DFT results

Cr4 Fe1 S8 Zn1 (F$\bar{4}$3m, #216) by MACE-MPA-0 (machine-learned potential) (remark: not the ground state; without LO-TO splitting) -> top optical phonon 352 cm-1
ordered Hf$_{0.5}$Ti$_{0.5}$Se$_2$ (P$\bar{3}$m1, #164) by PBE+D3(BJ) (remark: without LO-TO splitting) -> top optical phonon 289 cm-1
I6 Li2 Pd1 (I4/mmm, #139) by PBE (remark: without LO-TO splitting) -> top optical phonon 198 cm-1
WTiO4 (Cmmm) by PBEsol (remark: without LO-TO splitting) -> top optical phonon 689 cm-1
LiFeN (P63mc), +1.5% uniaxial strain along [0001] by PBEsol (remark: without LO-TO splitting) -> top optical phonon 748 cm-1
Li2 O4 Ti1 Zn1 (P$\bar{6}$m2, #187) by PET-OMat-S (machine-learned potential) (remark: without LO-TO splitting) -> top optical phonon 707 cm-1
Al1 As3 In3 Sb1 (Pmm2, #25) by PET-OMAD-S (machine-learned potential) (remark: without LO-TO splitting) -> top optical phonon 321 cm-1
Mg1 N2 Sn1 (P3m1, #156) by PBEsol (remark: without LO-TO splitting) -> top optical phonon 658 cm-1